Simulation summary

α-cristobalite SiO2(101) with a surface NH2 density of 4.9 nm⁻², etch step (*O)3SiF + HF(g) + HF(g) → (*O)2SiF2 + *OH + HF(g) (HF breaking the Si-O back bond, with a second HF as the proton's relay), 1.63 nm² cell / transition-state theory on HSE06-D3(BJ)//r2SCAN+rVV10 (remark: r2SCAN+rVV10 missed its lab check on barriers; the products lie above the transition state; the surface is metastable, as it has a lower form) / log10 of the rate constant of crossing the barrier in s⁻¹ (from the adsorbed state, 25 °C) -13.2 / log10 of the rate constant of crossing the barrier in s⁻¹ (from the adsorbed state, 250 °C) -2.5 / log10 of the rate constant of crossing the barrier in s⁻¹ (from the adsorbed state, 600 °C) 3.2